First-principles data

hexagonal Pd₂HfMg (#194), gold incorporated on the palladium sublattice (Au_Pd), site fraction 1/16 / SCAN+rVV10 / near-Fermi-level density of states (DOS, window half-width ≈ 0.4 eV): 0.559 states/eV per atom
tetragonal Ga₂MgGeN₄ (#121), (100) slab, film 9.2 angstroms in thickness / PBEsol+D3 / E_vac − E_VBM: 5.71 eV
tetragonal Pt₂Rh₅ (#139) / HSE / near-Fermi-level density of states (DOS, window half-width ≈ 0.2 eV): 0.947 states/eV per atom
tetragonal NiScMg (#123), neutral oxygen at an interstitial site (Oᵢ), calculated in a cell of 24 atoms / LDA / near-Fermi-level density of states (DOS, window half-width ≈ 0.4 eV): 0.611 states/eV per atom
Ni3Al (Pmmn), (001) surface, 4.3 Å film / HSEsol / near-Fermi-level density of states (DOS, window half-width ≈ 0.2 eV): 0.626 states/eV per atom
Ge5Se6 (C2/m), neutral Ge vacancy (site 1 of 3), 33-atom cell, Ge-rich / r²SCAN (remark: doubtful: it includes the strain energy of another functional's geometry) / formation energy: 0.53 eV
coloradoite (mercuric telluride), tin incorporated on the mercury sublattice (Sn_Hg), site fraction 1/16 / r2SCAN+rVV10 / ΔE_sub: 0.75 eV
Ag2MnCr2S6 (C2/m) / HISS / net spin moment: 0.82 μB/atom
orthorhombic Nb₂BiCsO₇ (#26), neutral niobium monovacancy (V_Nb), 44-atom cell, chemical potentials of the pure elements / vdW-DF-cx (remark: doubtful: it includes the strain energy of another functional's geometry) / formation energy: 12.68 eV
VCo3Ni2 (C2/m) / SevenNet-0 (machine-learned potential) (remark: doubtful: it relaxed to a cell whose proportions differ from the given one's by over 8%) / speed of sound (shear waves, polycrystal): 2.515 km/s / Debye temperature from elastic constants: 380.4 K
monoclinic Sc₂CdMg₃Li₂Te₈ (#5) / GGA-PBEsol / mean bond length at the Cd site for 4-fold coordination: 2.822 angstrom / mean bond length at the Mg site for 4-fold coordination: 2.793 angstrom
monoclinic Cd₄Mg₄Se₅Te₃ (#6), indium incorporated on the magnesium sublattice (In_Mg) (site 2 of 4), site fraction 1/8 / HSE (remark: doubtful: it includes the strain energy of another functional's geometry) / ΔE_sub: 2.37 eV
tetragonal Zr₃Te (#123), phosphorus incorporated on the tellurium sublattice (P_Te), site fraction 1/8 / PET-MAD-S 1.6 (machine-learned potential) / ΔE_sub: -0.14 eV
TiMoAl4 (Imma) / MACE-MPA-0 (machine-learned potential) (remark: without LO-TO splitting) / highest-frequency Γ mode without LO–TO splitting: 361 cm-1
tetragonal SnIn (#141), (110) slab, film 5.1 angstroms in thickness / BEEF-vdW / workfunction: 4.26 eV
In4As3Sb (I-42m), neutral As vacancy (site 1 of 2), 32-atom cell / r²SCAN / mean radial displacement of the defect's first coordination shell (positive outward): -0.222 angstrom / largest displacement magnitude among host-lattice atoms: 0.231 angstrom
trigonal ZrSc₂Ba₃O₉ (#164) / HSE / heat of formation: -2.97 eV/atom
Ni3Au2CuSn6 (P-3m1), (10-10) surface, 7.0 Å film / HSE / calculated E_gap: 0.00 eV
Al2GeTe (I-42d), (110) surface, 6.3 Å film / HSE / average nearest-neighbor distance: 2.521 angstrom / z_max − z_min of the slab's atomic positions: 5.259 angstrom / shortest interatomic distance: 2.441 angstrom
Ni2B (Pnma), (010) surface, 9.6 Å film / optB86b-vdW (remark: doubtful: it includes the strain energy of another functional's geometry) / surface energy σ: 2.63 J m-2
monoclinic ordered Cs₀.₆Rb₀.₄I (#12), (100) slab, film 22.9 angstroms in thickness / r²SCAN / E_vac − E_VBM: 5.01 eV
Pd9CuIn2 (P4/mmm) / HSE / near-Fermi-level density of states (DOS, window half-width ≈ 0.4 eV): 0.547 states/eV per atom
tetragonal ordered NiGa₀.₈Al₀.₂ (#123), (101) slab, film 8.5 angstroms in thickness / HSE12s / calculated E_gap: 0.00 eV
VPd2Zn (P4/mmm), (110) surface, 3.9 Å film / r2SCAN+D3(BJ) / surface energy σ: 2.30 J m-2
hexagonal InGdMg (#189) / GGA-PBEsol / lattice parameter along the a axis: 7.499 angstrom / unit-cell edge length c: 4.660 angstrom
rhombohedral Sn₃Ge₄ (#166), arsenic incorporated on the germanium sublattice (As_Ge) (site 2 of 4), site fraction 1/24 / r2SCAN+D3(BJ)-ATM / ΔE_sub: 0.28 eV
orthorhombic SiP2 (Pnma), Ge substituting for P (site 1 of 4), 1 in 32 / DD-RSH-CAM / calculated E_LUMO − E_HOMO: 0.872 eV / M_tot per cell: 1 μB / largest local magnetic moment (spin contribution): 0.243 μB
tetragonal PtRh₂Ru (#119) / HSE / near-Fermi-level density of states (DOS, window half-width ≈ 0.2 eV): 0.899 states/eV per atom / avg. Fermi velocity vF: 5.669 10⁵ m/s
tetragonal NiTiHf₂ (#123), niobium incorporated on the hafnium sublattice (Nb_Hf), site fraction 1/16 / r2SCAN+rVV10 (remark: doubtful: the cells may differ in a second way, such as a distortion that only some of them made, so their differences needn't come from the stated change) / ΔE_sub: 0.26 eV
Cd4ZnS4Se (Cm), neutral Se-on-Cd antisite (site 3 of 4), 30-atom cell, from the pure elements / r²SCAN / formation energy: 3.30 eV
monoclinic GaSi₃C₃N (#6) / GGA-PBEsol / calculated largest energy gap near the Fermi level: 2.518 eV / calculated E_LUMO − E_HOMO: 2.518 eV
hexagonal Rh₆SrAs₄ (#187), silicon incorporated on the arsenic sublattice (Si_As) (9-fold site), site fraction 1/12 / mBEEF (remark: doubtful: it includes the strain energy of another functional's geometry) / ΔE_sub: -1.09 eV